Ni3CoH4 (space group Pm-3m) by PBEsol → density 8.032 g/cm³, mean distance to the nearest neighbour 1.835 Å, lattice constant a 3.670 Å, mean distance from Ni to its 6 nearest neighbours 1.835 Å, mean distance from Co to its 6 nearest neighbours 1.835 Å
InVMnB2 (space group C2/m) by PBEsol → density 7.516 g/cm³, mean distance to the nearest neighbour 2.075 Å, lattice constant a 5.896 Å, lattice constant b 5.959 Å, lattice constant c 6.272 Å, β of the conventional cell 103.7 °
Te2Se (space group C2) by r²SCAN+D3(BJ) → density 5.880 g/cm³, mean distance to the nearest neighbour 2.634 Å, mean distance from Te to its 2 nearest neighbours 2.727 Å, mean distance from Se to its 2 nearest neighbours 2.634 Å
Ga2Al2SbAs3 (space group P3m1) by PBEsol → density 4.624 g/cm³, mean distance to the nearest neighbour 2.481 Å, lattice constant a 4.082 Å, lattice constant c 13.44 Å, mean distance from Sb to its 4 nearest neighbours 2.596 Å, mean distance from As to its 4 nearest neighbours 2.479 Å
NbMo2VO8 (space group Pmmm) by r2SCAN (remark: doubtful) → density 5.890 g/cm³, mean distance to the nearest neighbour 1.966 Å, lattice constant a 2.798 Å, lattice constant b 6.796 Å, lattice constant c 6.875 Å, mean distance from Mo to its 6 nearest neighbours 2.009 Å
ZnMgSi2O6 (space group R3) by PBE → density 4.343 g/cm³, mean distance to the nearest neighbour 1.838 Å, lattice constant a 4.805 Å, lattice constant c 13.87 Å, mean distance from Si to its 6 nearest neighbours 1.819 Å
Nb3TaGe2Se2 (space group C2) by PBE → density 8.907 g/cm³, mean distance to the nearest neighbour 2.630 Å, lattice constant a 4.938 Å, lattice constant b 11.68 Å, lattice constant c 4.938 Å, β of the conventional cell 92.14 °
ordered Hf2.5Zr0.5N4 (space group I-4) by PBEsol → density 8.523 g/cm³, mean distance to the nearest neighbour 2.043 Å, mean distance from Hf to its 4 nearest neighbours 2.045 Å, mean distance from Zr to its 4 nearest neighbours 2.061 Å
ZnMg2SiO5 (space group Cmme) by PBE → density 3.788 g/cm³, mean distance to the nearest neighbour 1.817 Å, lattice constant a 9.095 Å, lattice constant b 9.256 Å, lattice constant c 4.625 Å, mean distance from Zn to its 5 nearest neighbours 2.181 Å
Ni4PtRuSi6 (space group I-42m) by LDA → density 7.372 g/cm³, mean distance to the nearest neighbour 2.306 Å, lattice constant a 5.298 Å, lattice constant c 11.23 Å, mean distance from Pt to its 10 nearest neighbours 2.603 Å, mean distance from Ru to its 10 nearest neighbours 2.589 Å
Ir2Ca2SO5 (space group Cm) by PBE → density 7.473 g/cm³, mean distance to the nearest neighbour 2.142 Å, lattice constant a 10.21 Å, lattice constant b 3.324 Å, lattice constant c 7.552 Å, β of the conventional cell 91.59 °